Calculated properties

LiNa<sub>2</sub>H<sub>2</sub>At [I4/mmm]; r²SCAN; max. Γ phonon freq. (computed cell) 897.2 cm-1; enthalpy of mixing ΔH<sub>mix</sub> from the I4/mmm end members Na<sub>3</sub>H<sub>2</sub>At and Li<sub>3</sub>H<sub>2</sub>At -7.472 meV/atom
GaBNSb [P3m1], +1.2% biaxial strain in the (0001) plane; PET-OMat-S (machine-learned potential); mean atomic volume 15.9 Å^3/atom